{"compound": "the product complex of the gas-phase protolysis Sc(MeCp)3 + HI → Sc(MeCp)2I + MeCpH", "system": "singlet; MeCpH: 1-methylcyclopentadiene", "method": "ωB97X-D3(BJ)", "Sc-C distance (bond that the reaction breaks) [Å]": 2.92, "Sc-C Mayer bond order (bond that the reaction breaks)": 0.31, "H-I distance (bond that the reaction breaks) [Å]": 4.39, "H-I Mayer bond order (bond that the reaction breaks)": 0.00, "Sc-I distance (bond that the reaction forms) [Å]": 2.78, "Sc-I Mayer bond order (bond that the reaction forms)": 0.90}
{"compound": "gas-phase protolysis Sc(Me-amd)Cp2 + HCl → Sc(Me-amd)CpCl + CpH", "system": "Me-amd: N,N'-dimethylacetamidinate", "method": "ωB97X-D3(BJ)", "Sc-C distance (reacting bond in the first reactant) [Å]": 2.47, "Sc-C Mayer bond order (reacting bond in the first reactant)": 1.74, "Hirshfeld charge on the Sc in the first reactant [e]": 0.42, "H-Cl distance (reacting bond in the second reactant) [Å]": 1.28, "H-Cl Mayer bond order (reacting bond in the second reactant)": 0.99}